With AK13, we obtain for ordered Ga0.2Al0.8N (I4/m) a direction-averaged optical dielectric constant of 5.109, an orientationally averaged refractive index in the long-wavelength limit of 2.260 and an optical anisotropy Δn (ne − no) of 0.013. Calculations on Mg2Si2P3As (C2) with PBEsol (remark: doubtful) yield a direction-averaged optical dielectric constant of 9.236 and an orientationally averaged refractive index in the long-wavelength limit of 3.039. Calculations on CsSr2Nb3O10 (P4/mmm) with HLE16 yield a direction-averaged optical dielectric constant of 4.358, an orientationally averaged refractive index in the long-wavelength limit of 2.088 and an optical anisotropy Δn (ne − no) of -0.251. With r2SCAN+D3(BJ), we obtain for Cd4SiGeO8 (F-43m) (on the lattice of Zn4SiGeO8) a direction-averaged optical dielectric constant of 3.849, an orientationally averaged refractive index in the long-wavelength limit of 1.962 and an optical anisotropy Δn (ne − no) of 0.000. With r2SCAN+D3(BJ), we obtain for the barium strontium zirconium oxide Ba5SrZrO8 (Immm) a direction-averaged optical dielectric constant of 3.642 and an orientationally averaged refractive index in the long-wavelength limit of 1.909. With r2SCAN+D3(BJ)-ATM, we obtain for Zr2N2O (I4/mmm) a direction-averaged optical dielectric constant of 5.294, an orientationally averaged refractive index in the long-wavelength limit of 2.301 and an optical anisotropy Δn (ne − no) of -0.377. Calculations on PbHgSTe (Cm) with r²SCAN (remark: doubtful) yield a direction-averaged optical dielectric constant of 14.56 and an orientationally averaged refractive index in the long-wavelength limit of 3.815. Calculations on NaAgPtF6 (P312) with r2SCAN+D3(BJ)-ATM yield a direction-averaged optical dielectric constant of 2.534, an orientationally averaged refractive index in the long-wavelength limit of 1.592 and an optical anisotropy Δn (ne − no) of -0.145. Calculations on the scandium fluoride ScF3 (P-3m1) with r²SCAN yield a direction-averaged optical dielectric constant of 2.634, an orientationally averaged refractive index in the long-wavelength limit of 1.623 and an optical anisotropy Δn (ne − no) of 0.006. In experiments on ScF3 (Pm-3m), the refractive index is 1.401 (at 589 nm). Calculations on MgHgCdS3 (Imm2) (on the lattice of MgHgZnS3) with PBEsol (remark: doubtful) yield a direction-averaged optical dielectric constant of 6.338 and an orientationally averaged refractive index in the long-wavelength limit of 2.518. With PBEsol, we obtain for the rubidium lithium hafnium selenide Rb2Li2HfSe4 (C222) a direction-averaged optical dielectric constant of 4.112 and an orientationally averaged refractive index in the long-wavelength limit of 2.028. Calculations on CaTlSeCl (R3m) with r²SCAN yield a direction-averaged optical dielectric constant of 4.724, an orientationally averaged refractive index in the long-wavelength limit of 2.174 and an optical anisotropy Δn (ne − no) of -0.131.